Simulation summary

KAgSe (P4/nmm) by r2SCAN meta-GGA => enthalpy of formation -0.80 eV/atom
Gd2S4Y (P4/mmm) by r2SCAN meta-GGA => enthalpy of formation -2.26 eV/atom
Br4PdRb2 (Cmce) by r²SCAN+rVV10 => enthalpy of formation -1.33 eV/atom
MoN (P-6m2) by r2SCAN meta-GGA => enthalpy of formation -0.43 eV/atom [experiment: MoN (phase not stated): formation enthalpy -17 kcal/mol, or -0.369 eV/atom]